DFT results

| crystal | space group | system | theory | remark | result |
|---|---|---|---|---|---|
| the reaction cyclo[CH2CH2CH2CH2CHCH]* → cyclo[CH2CH2CH2CHCHCH]* + H* on Si-terminated Mo5Si3(110) | - | - | r2SCAN+rVV10//rev-vdW-DF2 | not checked against measurements | reaction energy at infinite separation of the adsorbed species 0.23 eV |
| clean AlN(10-10) | - | C atom (in C3H7O; bonded to H, O and 2 C) of reacted iPrOH (split into C3H7O (on Al) and H (on N)), coverage 1.08 per nm² | HSE06 ΔSCF on r2SCAN+rVV10 geometries | not checked against measurements; other products may be lower | core-level C 1s binding-energy shift (relative to C bonded to H, O and 2 C in gaseous iPrOH) -1.39 eV |
| Hf₀.₅Zr₀.₅O₂:Ga (12.5 cat%) in the monoclinic P21/c phase with compensating V_O on 3.12% of sites | - | clamped to the polar phase's (111) plane at +2% biaxial strain, in its own lowest orientation, one quasi-random Hf14Zr14Ga4O62 cell | r2SCAN+rVV10 | - | mean Born effective charge on Ga atoms 3.47 e; mean Born effective charge on Hf atoms 5.12 e; mean Born effective charge on Zr atoms 5.18 e; mean Born effective charge on O atoms -2.55 e |
| Ga substituting for one Al atom in the top layer of Al/Rh-terminated RhAl(110) | - | - | r2SCAN+rVV10 on rescaled rev-vdW-DF2 geometries | the same calculation in rev-vdW-DF2 missed its lab check on pure metals | E_subst for Ga replacing Al, with μ(Ga) = E(GaH₃, gas) − (3/2)E(H₂, gas) and μ(Al) = E(solid Al) per atom -1.22 eV; E_segr from a like site at 4.3 Å depth to this site (negative if exothermic) -0.51 eV |
| α-cristobalite SiO2(101) with 4.9 single silanols per nm² | - | band of the Si-O stretch of O bonded to Hf and Si (mixed with the Hf-O stretch of O bonded to Hf and Si; one mode per cell) at the reacting site before the step O-HfCl3* + N2H4 → O-HfCl2(NHNH2)* + HCl (earlier: HfCl4 binds at O-H and loses Cl as HCl), 1.6 nm² cell | rev-vdW-DF2 | - | ⟨d⟩ of the stretching bonds 1.631 Å |
| gas-phase reaction SbPh3 → SbPh2 + Ph | - | - | ωB97M-V//PBE0-D3(BJ) | not checked against measurements | bond-breaking enthalpy at 298 K 289.8 kJ mol⁻¹; reaction Gibbs free energy at 298 K and 1 bar 231 kJ mol⁻¹; reaction Gibbs free energy at 500 K and 1 bar 188 kJ mol⁻¹; reaction Gibbs free energy at 700 K and 1 bar 146 kJ mol⁻¹ |
| TiSi₂ | Fddd | C54 structure, axes b < a < c, in tension along [010], other stresses relaxed | r²SCAN | - | E_strain at tensile strain ε = 15% 217.9 meV atom⁻¹; E_strain at tensile strain ε = 17.5% 277.3 meV atom⁻¹; E_strain at tensile strain ε = 20% 337.7 meV atom⁻¹; E_strain at tensile strain ε = 22.5% 396.8 meV atom⁻¹ |
| vacuum-separated ZrO₂ (101) slab containing 6 cation planes and constructed from the non-centrosymmetric orthorhombic structure (space group Pca2_1) | - | polar axis c, bare | PBEsol on r2SCAN+rVV10 geometries | not checked against measurements; includes the effect of the field from its faces' net charge; it may have no barrier to the lower form; only metastable | surface excess energy per unit area relative to the parent crystal, averaged over both sides 1.700 J m-2; energy with respect to the bulk monoclinic (P21/c) phase 708.1 meV per cation |
| Pt5/Al(111) | - | unreacted with the surface | PBEsol | the same calculation in r2SCAN+rVV10 missed its lab check; a larger cell may hold a lower, longer shape; rests on an intact structure that is metastable against reacting with the surface | energy of the heaped or upright form less the flat-lying form 1.70 eV |
| Pca2₁ Hf₀.₅Zr₀.₅O₂ with 9.38% Ce on the cation sites | - | stress-free, one quasi-random Zr15Hf14Ce3O64 cell, uniform polarization reversal through the tetragonal structure | PBEsol | the same calculation in r2SCAN+rVV10 missed its lab check; real films switch at far lower fields | intrinsic E_c from the steepest slope of the path (forward) 10.4 MV/cm; intrinsic coercive field from max. dE/dP along the path, backward switching 9.9 MV/cm |
| amorphous InGaZnO₄ | - | Ga atom (neighbours O at 1.79, 1.85, 1.86 and 1.89 Å; nearest metal Zn at 2.83 Å; 3.77 Å from the defect) at interstitial H (charge +1; as a hydroxyl; nearest metals Ga at 2.4 Å, Zn at 2.4 Å, Zn at 2.5 Å, Zn at 2.8 Å and Ga at 2.9 Å) | LAK on r2SCAN geometries | such values missed their lab check; a learned potential made the glass | C_Q(⁷¹Ga) -16.5 MHz; quadrupole asymmetry parameter η 0.38 |
| pair of neutral V and Pb atoms in vacuum | - | lowest electronic state found | scalar-relativistic r2SCAN | - | HOMO eigenvalue at an interatomic distance of 1.3 Å -4.67 eV; HOMO eigenvalue at an interatomic distance of 1.4 Å -4.54 eV; HOMO eigenvalue at an interatomic distance of 1.5 Å -4.35 eV; HOMO eigenvalue at an interatomic distance of 1.6 Å -4.04 eV; HOMO eigenvalue at an interatomic distance of 1.8 Å -4.51 eV; HOMO eigenvalue at an interatomic distance of 2 Å -4.29 eV |
| 0.5 ML O(3-fold hollow)/Mo(110)-(2×1) | - | Al atom (bonded to 3 C, and to O of the surface) of intact adsorbed AlEt3, coverage 0.89 per nm² | r2SCAN ΔSCF on r2SCAN+rVV10 geometries | its lab check passed, but had no case like this; its calibration, in a metal, may not carry over; at best metastable, as a reacted form is lower | E_B(Al 2p3/2) (E_F = 0, calibrated to one experimental line) 72.54 eV |
| amorphous mixed oxide of indium, gallium and zinc in the atomic proportions 1:4:1 | - | Zn atom (neighbours O at 1.91, 1.98, 1.99 and 2.00 Å; nearest metal In at 2.99 Å; 2.2 Å from the defect) at an O vacancy (charge +1; the missing O was bonded to 2 Ga and 1 Zn; nearest metals Ga at 1.8 Å, Ga at 1.9 Å, Zn at 2.2 Å, Zn at 3.6 Å and Zn at 3.7 Å) | LAK on r2SCAN geometries | not checked against measurements; a learned potential made the glass; the isotropic part lacks core polarization; this form is never the stable one in HSE06 | isotropic ⁶⁷Zn hyperfine coupling constant -8.7 MHz; principal value of A(⁶⁷Zn) with the smallest magnitude -7.5 MHz; ⁶⁷Zn HFC tensor principal value of intermediate magnitude -7.8 MHz; principal ⁶⁷Zn hyperfine coupling constant of largest magnitude -10.8 MHz |
| SiF₄/monoclinic HfO₂(-111) adsorption system, bare surface | - | coverage 0.76 per nm², reacted: split into SiF3 (on Hf and O) and F (on Hf), 1 Si-F bond opened | ωB97M-V//r2SCAN+rVV10 | not checked against measurements; other products may be lower | adsorption energy with surface reaction, referenced to the gas-phase molecule (exothermic negative) -2.50 eV |
| sapphire (Al₂O₃) | - | native O interstitial (Oᵢ), charge -1, spin 1/2, about C2 symmetry, nucleus: Al with 6 O at 1.84 to 2.06 Å, 1.84 Å from the atom with the most spin, mean of 2 alike | r2SCAN on HSE06 geometries | this charge is never the stable one; the isotropic part lacks core polarization | ²⁷Al Fermi contact coupling A_iso -13.1 MHz; axial part b of the aluminum-27 hyperfine interaction (A∥ = A_iso + 2b) 0.68 MHz |
| the gas-phase dissociative ionization e⁻ + Si(nBu)F3 → SiF3 + nBu⁺ (rearranged) + 2 e⁻ | - | - | B2GP-PLYP-D3(BJ)//ωB97X-D3(BJ) | not checked against measurements | 0 K thermochemical threshold energy 11.19 eV |
| Rh | Fm-3m | N_i at the 1/2⟨110⟩ 60° dislocation, Burgers vector 1/2⟨110⟩, line along ⟨110⟩, glide plane (111), one defect per 8.0 Å of line | r2SCAN on PBEsol geometries | this method missed its lab check in other metals | segregation energy to the dislocation, sign chosen so that positive means attraction 1.18 eV |
| solid C9H18N3O6Sb (SMILES CN(C)C(=O)[O][Sb]([O]C(=O)N(C)C)[O]C(=O)N(C)C) | - | molecular crystal, space group P21/c, 4 formula units per primitive cell | r2SCAN+rVV10//rev-vdW-DF2 | the same calculation in rev-vdW-DF2 missed its lab check on differences between like compounds | vibrationless sublimation energy Δ_subE at 0 K 158.2 kJ mol⁻¹; sublimation enthalpy at 298 K, estimated as the static lattice energy magnitude minus 2RT 153.2 kJ mol⁻¹ |
| H-terminated Si₀.₅Ge₀.₅(100)-(2×1) surface with one H per dimer atom | - | etch step (*Ge)2(*SiH)GeF + HF(g) + H2O(g) → (*Ge)(*SiH)GeF2 + *GeH + H2O(g) (HF breaking the Ge-Ge back bond, with H2O as the proton's relay), 1.22 nm² cell | ωB97M-V//r2SCAN+rVV10 | r2SCAN+rVV10 missed its lab check on barriers; one random arrangement of the alloy | energy barrier from the adsorbed state 1.85 eV; TS energy relative to separated reactants 0.86 eV; reverse activation barrier relative to the adsorbed products 1.36 eV |
| amorphous Ga-Zn-O with Ga:Zn = 1:2 | - | Zn atom (neighbours O at 1.95, 2.04, 2.06 and 2.08 Å; nearest metal Zn at 2.92 Å; 4.07 Å from the defect) at an O vacancy holding one H (charge 0; as H on metal; the missing O was bonded to 4 Zn; nearest metals Zn at 1.7 Å, Zn at 2.0 Å, Zn at 2.3 Å, Zn at 2.7 Å and Zn at 3.2 Å) | LAK on r2SCAN geometries | a learned potential made the glass; it may ionize in a larger cell; this form is never the stable one in HSE06 | s contribution to the local spin moment in the PAW sphere 0.000 electrons; atomic p spin population (PAW sphere) 0.002 electrons; net spin of d character in the atom's projector augmented-wave sphere 0.011 electrons |
| [Cr(C₃H₄N₂)(OH)(H₂O)₄]²⁺(aq) | - | octahedral, quartet, ligand bound by 1 ring N, protonated at ring N; ligand, in any protonation state: pyrazole | B3LYP-D4/C-PCM with no outer waters | - | oxygen–hydrogen bond length for the most positive hydrogen 0.973 Å; zero-point energy 491.9 kJ mol⁻¹; coordination number of Cr 6 |
| protolytic elimination of HF from WF₆ + HCl to form WClF₅ in the gas phase | - | - | PW6B95-D3(BJ)//ωB97X-D3(BJ) | the same calculation in ωB97M-V missed its lab check on transition metals' reaction enthalpies | ΔH of reaction at 298 K 34.9 kJ mol⁻¹ |
| aqueous [CeF5(H2O)2]⁻ | - | pentagonal bipyramidal, singlet | ωB97M-V/SMD//B3LYP-D4 with no outer waters | - | minimum Ce–F Wiberg bond order 0.77; max Wiberg BO for Ce–F bonds 0.83; Ce–O(water) Wiberg bond order 0.28 |